Calculated properties

hydroxylated wurtzite ZnO(10-10), with 3.0 terminal OH, 3.0 bridging OH and 3.0 H2O per nm², surface Zn atom (bonded to 4 O, and to 2 O of the adsorbate; 1.2 Å below the adsorbate-free surface's top heavy atom) beside reacted acetylacetone (enol) (split into C5H7O2 (on Zn) and H (on O)), coverage 0.75 per nm²; r²SCAN ΔSCF on r²SCAN+rVV10 geometries (remark: its calibration, in a metal, may not carry over; other products may be lower); Zn 2p3/2 binding energy (referenced to the vacuum level of the adsorbate-free surface, calibrated to one measured line): 1025.79 eV